Computed values

compound & space group & method & GH [GPa] & E_VRH [GPa] \\
\hline
monoclinic Zr₂HfS₆ & C2/m & PET-OMat-S+D3(BJ) (machine-learned potential) & 28.12 & 68.92 \\